Calculated properties

HSE06 gives the V_O + 2H defect close to the orthorhombic Hf0.5Zr0.5O2(100)/amorphous SiO2 interface (5.7 angstroms inside the SiO2 (amorphous) from interface 1) (remark: one site in one model; includes a wider rearrangement of the stack; this method missed its lab check) an E(+2/0) − Ev, orthorhombic Hf0.5Zr0.5O2 of 3.43 eV. r2SCAN+rVV10 predicts that a Pca2_1-phase Hf0.5Zr0.5O2(001) slab between two ZrN(001) contacts held at the same potential (8 cation planes thick, ordered alloy, rock-salt ZrN strained to fit the film, abrupt single-domain model, polarization counted from cubic fluorite, at the interface that the polarization points toward) (remark: not checked against measurements) has an areal density of Zr(film)–N(electrode) contacts of 3.8 per nm², a minimum Zr(film)–N(electrode) interatomic distance d_min of 2.34 angstrom, an average Zr–N contact length (Zr in the film, N in the electrode) of 2.50 angstrom, a number of film-to-electrode Zr–Zr contacts, normalised by interface area of 15.1 per nm², a shortest contact length between film Zr and electrode Zr atoms of 3.17 angstrom and an average zirconium–zirconium contact distance between the film and the electrode of 3.52 angstrom. r2SCAN + T-matrix and Boltzmann transport gives B incorporated on the O sublattice in ZnO (q = +3, B relaxed off-site to a vacancy–interstitial-like geometry, no electron–phonon scattering, defect density 1e20 cm⁻³, isotropic average) (remark: this method missed its lab check on dopants that give free carriers; the defect's scattering is probably a little low) a 200 K lattice thermal conductivity of 23.9 W m⁻¹ K⁻¹, a 400 K lattice thermal conductivity of 14.9 W m⁻¹ K⁻¹ and a 600 K lattice thermal conductivity of 11.0 W m⁻¹ K⁻¹. DD-r2SCAN predicts that Be on Al's site in zinc-blende AlAs in F-43m (in its lowest form at each charge) (remark: not checked against measurements) has a charge-state -1 relaxation volume, Fermi level pinned to the valence band edge of -10.4 Å^3, a relaxation volume for q = -1, EF at the CBM of -7.5 Å^3, a gradient of formation energy against tensile biaxial strain, (001) plane, charge -1, p-type limit (EF at VBM) of 53 meV/% and a strain sensitivity of the charged-state formation energy at the VBM, q = -1, uniaxial tensile stress along [110], signed per unit tensile strain of 26 meV/%. a mean-field microkinetic model on RPBE//rev-vdW-DF2 (worse than guessing on published processes) predicts that thermal ALD of HfSi on Si-terminated HfSi(210) (axes b < c < a) from Hf(CH3)2Cp2, then SiCl4, then H2 (doses: 10 Pa for 2 s then 100 Pa for 10 s then 100 Pa for 10 s, with 5 s purges) (remark: this model missed its lab check; the model has no sink for the precursor's carbon, so any that stays limits growth; some by-products' volatility is assumed; no growth of HfSi; that may be false, as this functional puts deposition too far uphill) has a net Hf deposition per ALD cycle at 100 °C of 0.00 atoms/nm², a net Si deposition per ALD cycle at 100 °C of 0.00 atoms/nm², a net Hf deposition per ALD cycle at 200 °C of 0.00 atoms/nm², a net Si deposition per ALD cycle at 200 °C of 0.00 atoms/nm², a net Hf deposition per ALD cycle at 300 °C of 0.00 atoms/nm² and a net Si deposition per ALD cycle at 300 °C of 0.00 atoms/nm². r2SCAN gives an O atom (bonded to 2 Ga and 1 Zn; 2.93 Å from the defect) at two interstitial H from a split H2 (charge 0; as one H on metal and a hydroxyl; the metals nearest to either H are Ga at 1.6 Å, Ga at 2.4 Å, Ga at 2.5 Å, Zn at 2.8 Å and Ga at 3.0 Å) in amorphous gallium zinc oxide with an atomic Ga:Zn ratio of 5:1 (remark: not checked against measurements; a learned potential made the glass; with the core hole its sign may differ) an O 1s binding energy shift in the initial-state approximation, relative to the O mean in the pristine film of -0.14 eV and an initial-state O 1s core-level binding energy shift relative to the same atom in the defect-free structure of -0.13 eV. r2SCAN gives an unsupported (112) film with a thickness of 1.81 nm, made of NbAs in I41md (16 atomic layers, unlike faces with the top one Nb-terminated, in a competing spin state with moments of up to 0.91 μB that sum to 1.54 μB) (remark: magnetic here, unlike the bulk, perhaps spuriously; functionals differ widely on its moments; the density wasn't fully converged) a total energy per 32-atom cell referenced to the spin configuration whose moments reach 0.92 μB and add up to 1.96 μB of 0.002 eV. LAK on r2SCAN geometries gives an O atom (bonded to 1 In, 1 Ga and 1 Zn; 3.02 Å from the defect) at interstitial H (charge -1; as H on metal; nearest metals In at 1.8 Å, In at 2.2 Å, Zn at 2.4 Å, Ga at 3.1 Å and Ga at 3.3 Å) in amorphous InGaZnO4 (remark: such values missed their lab check; a learned potential made the glass; usually not the lowest form at this charge; includes a lasting rearrangement of the glass) a ¹⁷O quadrupole coupling constant (C_Q) of 4.86 MHz. r2SCAN gives one additional F atom incorporated in an amorphous Ta36Si14N50 matrix (in one cell, at the highest saddle of the easiest endless path, with nearby atoms Si 2.05, Ta 2.23, Ta 2.23, N 2.27, Ta 2.57 Å away, without zero-point energy) (remark: not checked against measurements; a cell of the glass isn't fully settled; the settled glass's own saddles weren't calculated, which makes the barrier unsure; a most stable site has a host atom moved to another place, and a lower one may have been missed; for H in metallic glasses such barriers are mostly above the measured ones; a learned potential made the glass) a diffusion activation energy of 2.61 eV. r2SCAN gives C_O-H complex near the a-SiO2/a-InGaZnO4 interface (1.7 angstroms inside the InGaZnO4 (amorphous) from interface 1) (remark: one site in one model; the passivant doesn't stay bonded at the defect; its depth differs with its charge; not checked against measurements) an energy released on binding a free H atom, with the defect in charge state 0 both before and after of 3.62 eV. PBEsol predicts that a kink in the B step (close-packed, with a triangular microfacet) on the (111) surface of Co in Fm-3m (unreconstructed, from the vicinal (9 11 5) surface with kinks 6.1 Å apart and terraces 7.1 Å wide, for the Co atom with 7 neighbours within 2.94 Å) has an outward relaxation perpendicular to the vicinal surface relative to the bulk-terminated position of -0.12 angstrom, an average bond length change relative to bulk of -2.4 %, an εd − EF (occupied states only) of -2.02 eV and a local magnetic moment of 1.79 μB. r2SCAN+rVV10 predicts that a single Cu adatom on Al(111) with Pb in a quarter of its top layer (remark: this method missed its lab check on metal adatoms; the adatom is metastable, as it's lower once it enters or rearranges the surface; the added element's arrangement is assumed) has an adatom binding energy relative to the free atom (negative = bound) of -3.367 eV. harmonic transition-state theory on rev-vdW-DF2 predicts that the reaction Ni(acac)* + H* → Ni* + Hacac* on Al-terminated NiAl(100) (Hacac: acetylacetone (enol), acac: acetylacetonate) (remark: this method missed its lab check on barriers; the saddle is only one stage's, and another may be higher; DFT didn't follow the whole path; an earlier saddle may be higher) has a common logarithm of the rate constant of the forward reaction in s⁻¹ per site, at 200 °C and unit coverages of -6.2, a common logarithm of the rate constant of the forward reaction in s⁻¹ per site, at 300 °C and unit coverages of -3.0, a common logarithm of the rate constant of the forward reaction in s⁻¹ per site, at 400 °C and unit coverages of -0.7 and a log10 kb (s⁻¹ per site, unit coverages) at 300 °C of 2.2. rev-vdW-DF2 on r2SCAN+rVV10 geometries predicts that lone cesium adatom on suspended monolayer 1H-MoTe2 with one oxygen dopant replacing an Te atom of the upper face (remark: not checked against measurements) has a permeation barrier through the sheet from the upper side, relative to the adsorption site where the atom lands of 6.83 eV and a penetration barrier from below, relative to the landing site of 6.15 eV. PW6B95-D3(BJ)//ωB97X-D3(BJ) (ωB97X-V for some structures) predicts that the gas-phase oxidative addition MoCp(CO)(NO) + HBr → MoHCpBr(CO)(NO) (remark: the same calculation in ωB97M-V missed its lab check on transition metals' reaction enthalpies; the path may end in a higher isomer of the product) has a ΔH of reaction at 298 K of -176.6 kJ mol⁻¹. rev-vdW-DF2 predicts that the band of the O-H stretch of hydrogen-bonded OH bonded to Si (the higher in wavenumber of 2 such; one mode per cell) at the reacting site before the step O-H* + SiMe3(NC4H8) → O-SiMe2(NC4H8)* + CH4 on a-SiO2 with 4.1 surface OH sites per nm² (1.5 nm² per periodic cell) (remark: such values missed their lab check in r2SCAN+rVV10; one small patch, and a learned potential made the glass) has a vibrational frequency in the harmonic approximation of 3443 cm⁻¹.